{"compound": "Si–H bond cleavage in Si(OH)F2-H by F⁻ in aqueous solution", "system": "plus 3 explicit H2O, etchant conc. 1 M, proceeding associatively", "method": "LC-ωPBE-D3(BJ)/SMD//B3LYP-D4", "remark": "this method missed its lab check", "Gibbs free energy of the reactant complex relative to the separated reactants at 25 °C [kJ mol⁻¹]": 19.1, "Gibbs free energy of the intermediate (adduct) relative to the separated reactants at 25 °C [kJ mol⁻¹]": -6.8, "Gibbs energy of the second transition state relative to the separated reactants (Si-O forms, Si-H breaks and 3 H transfers, 25 °C) [kJ/mol]": 88.2, "Gibbs free energy change from the separated reactants to the product complex at 25 °C [kJ mol⁻¹]": -92.1}
{"compound": "scission of the Si-N bond of SiF3-NH2 (a Si3N4 model cluster) by HF2⁻ in aqueous solution", "system": "plus 3 explicit H2O, etchant conc. 1 M, proceeding associatively", "method": "ωB97M-V/SMD//B3LYP-D4", "remark": "this method missed its lab check", "Gibbs free energy of the reactant complex relative to the separated reactants at 25 °C [kJ mol⁻¹]": 28.3, "Gibbs energy change from the separated reactants to the first intermediate (adduct) at 25 °C [kJ mol⁻¹]": -21.4, "G(TS2, 2 H transfers) − G(separated reactants) at 25 °C [kJ mol⁻¹]": -9.0, "free energy of intermediate 2 (an adduct) with respect to the isolated reactants at 25 °C [kJ mol⁻¹]": -45.8, "free energy of the Si–O bond-forming transition state TS3 relative to the isolated reactants at 25 °C [kJ mol⁻¹]": -35.4, "G(INT3, adduct) − G(separated reactants) at 25 °C [kJ mol⁻¹]": -81.0}
{"compound": "aqueous cleavage of the Ge-O bond of Ge(OH)3-OSiH3 (a cluster model of SiGe's oxide) by HO2⁻ (keeping its O-O bond)", "system": "plus 3 explicit H2O, etchant conc. 1 M, proceeding associatively", "method": "PBE0-D3(BJ)/SMD//B3LYP-D4", "remark": "this method missed its lab check", "Gibbs free energy of the reactant complex relative to the separated reactants at 25 °C [kJ mol⁻¹]": -11.2, "ΔG‡(TS1) vs. separated reactants (Ge–O formation, 25 °C) [kJ mol⁻¹]": 14.0, "Gibbs free energy of the intermediate (adduct) relative to the separated reactants at 25 °C [kJ mol⁻¹]": -17.7, "free energy of the second transition state (Ge–O bond breaking) relative to the isolated reactants at 25 °C [kJ mol⁻¹]": 22.0, "Gibbs free energy change from the separated reactants to the product complex at 25 °C [kJ mol⁻¹]": -7.2}
{"compound": "Si–Si bond-breaking reaction of F⁻ with SiH2(OH)-Si(SiH3)2GeH3, a cluster model for SiGe, in water", "system": "plus 3 explicit H2O, etchant conc. 1 M, proceeding associatively", "method": "ωB97M-V/C-PCM//B3LYP-D4", "remark": "this method missed its lab check", "Gibbs free energy of the reactant complex relative to the separated reactants at 25 °C [kJ mol⁻¹]": 21.4, "ΔG‡(TS1) vs. separated reactants (Si–F formation, 25 °C) [kJ mol⁻¹]": 31.7, "Gibbs energy change from the separated reactants to the first intermediate (adduct) at 25 °C [kJ mol⁻¹]": 26.2, "ΔG(separated reactants → Int2) at 25 °C, with the bond cleaved and a new substituent on the central atom [kJ mol⁻¹]": 0.0, "Gibbs energy ΔG of transition state 3 (hydrogen transfer step) with respect to infinitely separated reactants at 25 °C [kJ mol⁻¹]": 20.1, "Gibbs free energy change from the separated reactants to the product complex at 25 °C [kJ mol⁻¹]": -52.1}